{"formula": "cubic IrGe2", "sg": "#225", "case": "(110) surface, 12.5 Å film", "xc": "LDA", "work function [eV]": 4.6}